Y3Ag3Al8 (C2/m, no. 12), Zn substitutional on Al (ZnAl) (5-fold site), 1 in 16 by optB88-vdW (remark: doubtful: it includes the strain energy of another functional's geometry) → energy of substitution -0.07 eV
BaAuSn (P-6m2, no. 187) by HSE06 hybrid DFT (remark: doubtful: it includes the strain energy of another functional's geometry) → ΔE_f -0.71 eV per atom
MgRh2NiN (P4/mmm, no. 123) by r2SCAN meta-GGA → density of states within about 0.4 eV of the Fermi energy 0.693 states/eV per atom
(0 1 0) MgCdZnTe3 surface (Imm2, no. 44), 6.7 Å film by mTASK → calculated lowest direct bandgap 3.021 eV